| formula | symmetry | system | functional | remark | result |
|---|---|---|---|---|---|
| Nb2Sn3Te10 | C2/m, No. 12 | - | HISS | - | calculated band gap 0.00 eV |
| ordered W0.75Mo0.25S2 | Imm2, No. 44 | external pressure of 4 GPa | r2SCAN+rVV10 | doubtful | electron effective mass m* 0.51 m₀ |
| GaAl2N3 | Amm2 | - | r²SCAN | - | volume 10.2 A^3/atom |
| carbon ditelluride (CTe2) | Cmce, No. 64 | - | LDA | - | calculated band gap 0.94 eV |